Calculated properties

At the r2SCAN level, the rhenium-vacancy pair (Re_Ti–V_Ti) in rock-salt TiN (in the lowest form on its migration path) (remark: a rival form or path lies close; not checked against measurements) shows an algebraically smallest eigenvalue of Pij, the elastic dipole tensor (positive if the crystal expands) of -4.9 eV, an intermediate principal elastic dipole component (sign convention: positive = expansive) of -4.9 eV and an elastic dipole tensor, max. principal value (> 0 for expansion) of -3.7 eV.
According to r2SCAN, iron at a substitutional site (Fe_Si) in diamond cubic Si [Fd-3m] (net spin 3 μB at charge +1 and 4 μB at charge 0) (remark: the spin is unsure) has a ΔQ in the one-dimensional configuration coordinate diagram (+1/0) of 1.04 amu^½ Å and a maximum atomic displacement between charge states +1 and 0 of 0.06 angstrom.
According to r2SCAN on r2SCAN+rVV10 geometries, the reaction Si-CH3 + H2 → Si-H + CH4 of one molecule with one Si-CH3 bond in porous OSG (SiCOH) with CH3/Si = 2/3 (Si27C18O45H54 cell) (mean over 3 typical bonds) (remark: barely checked against measurements; the glass is a bond-switching model; probably about 0.2 eV too low, to judge by coupled cluster on molecules) has a saddle-point energy (isolated molecule + pristine glass taken as zero) of 3.03 eV and an activation energy relative to the molecule's lowest-energy state next to the bond of 3.04 eV.
At the ωB97M-V//ωB97X-D3(BJ) level, dissociative electron capture by gaseous ScOBr to give ScBr⁻ and atomic oxygen (remark: not checked against measurements) shows a thermodynamic threshold (T = 0 K) of 5.80 eV.
According to r2SCAN, a Ga atom (bonded to 4 O; 3.62 Å from the defect) at interstitial H (charge +1; as a hydroxyl; nearest metals Zn at 2.4 Å, Zn at 2.4 Å, Zn at 2.6 Å, Zn at 2.8 Å and Zn at 2.8 Å) in a-Ga-Zn-O (cation ratio Ga:Zn = 1:5) (remark: such values missed their lab check; a learned potential made the glass; includes a lasting rearrangement of the glass) has a C_Q(⁷¹Ga) of 18.7 MHz and an asymmetry parameter η of the electric field gradient tensor of 0.53.
According to RPBE ΔSCF on r2SCAN+rVV10 geometries, an N atom (bonded to 2 N, and to Si of the surface) of intact adsorbed benzotriazole on pristine (001) facet of C54-type TiSi2 (coverage 0.64 per nm²) (remark: its lab check passed, but had no case like this; the thin slab distorts; the surface is metastable, as it has a lower form) has a binding energy of the N 1s photoemission line (zero at the Fermi level, calibrated using one measured line) of 399.52 eV.
According to r2SCAN on r2SCAN+rVV10 geometries, an unsupported 8-cation-layer Hf0.5Zr0.5O2 (011) slab cleaved from the monoclinic P21/c phase (Hf and Zr in alternate planes, 1×2 cell, bare) (remark: not checked against measurements) has a specific surface energy (mean of both faces) of 1.67 J/m², an energy with respect to the bulk monoclinic (P21/c) phase of 488.6 meV per cation and an absolute vacuum-level difference between the two surfaces of 0.00 eV.
At the CCSD(T)//ωB97X-D3(BJ) level, the gas-phase dissociative ionization e⁻ + SiH2(tBu) → SiH(tBu) + H⁺ + 2 e⁻ (remark: not checked against measurements) shows a thermodynamic threshold (T = 0 K) of 16.50 eV.
At the r2SCAN+rVV10//rev-vdW-DF2 level, HCOO adsorbed on Mo(110) precovered with 2.3 (Cp) per nm² (1.75 nm² cell) (remark: the same calculation in rev-vdW-DF2 missed its lab check on clean surfaces; the clean surface's cell may differ in width) shows a ΔΔE_ads vs. clean surface (positive = weaker binding) of -0.11 eV.
According to HISS, a substitutional nitrogen impurity (N_O) in an amorphous oxide of In and Zn in the atomic ratio 2:1 (at an O site originally bonded to Zn at 2.09 Å, In at 2.15 Å, In at 2.17 Å, In at 2.21 Å, Fermi level at the conduction band minimum, against ½N2 and ½O2) (remark: a learned potential made the glass; not checked against measurements, and a related check on crystals missed; one site in one model) has a defect formation energy E^f[X^q] for q = +1 of 5.13 eV and a defect formation energy E^f[X^q] for q = -1 of 4.00 eV.
At the r2SCAN level, interstitial C at the coincidence interface of B20 CoSi(001) with Ta-terminated WC-type TaN(0001) (one solute atom per 1.54 nm², matched at 8:21 surface cells, rotated by 0°, TaN strained by -0.5% and -1.5%) (remark: not checked against measurements; an idealized interface, with no sites tried inside the TaN; the host has moments that may be an artifact; the interface was relaxed in a higher electronic state; a lower, rearranged form isn't counted; the conductor would break within itself first) shows a surface segregation energy of an interstitial solute from bulk CoSi onto the TaN fracture surface (< 0 when bound) of -4.80 eV.
At the optB86b-vdW on r2SCAN geometries level, Co migration by the vacancy mechanism in Ti2N [P42/mnm] (on Ti's site, paired with a vacancy of Ti) (remark: not checked against measurements) shows a vacancy–solute binding energy, positive for attraction of 0.57 eV.
According to optB88-vdW//rev-vdW-DF2, cleavage of iodine from surface-bound SiClI, with SiCl and I both staying adsorbed, on tetragonal WSi2(112) terminated by silicon (remark: not checked against measurements) has a ΔE of reaction with adsorbates at infinite separation of -0.26 eV.
According to RPBE + defect scattering theory, nickel-site aluminum (Al_Ni) in Ni2Si [Pnma] (the 4c Ni site whose nearest neighbor is Si at 2.32 Å) (remark: not checked against measurements) has a Δρ0,avg/c in the dilute limit of 14.3 μΩ cm per at.%.
According to BEEF-vdW on rev-vdW-DF2 geometries, an ordered monolayer of the thiol C4H10S (R-SH → RS* + H*, R = butyl, H* on a surface anion) on bare (101) surface of anatase TiO2 (5.17 molecules per nm², 2 per cell) (remark: this kind of calculation missed its lab check; such changes were mostly too negative; protons moved, so the layer isn't quite the equation's product) has a work function shift relative to the uncoated surface, from the vacuum potential step in the absence of band bending of -1.33 eV.
According to PBEsol, diffusion of the Al self-interstitial along the Σ3 (112)[1-10] symmetric tilt grain boundary in CsCl-type NiAl (remark: not checked against measurements) has an Em along [1-10] of 1.00 eV.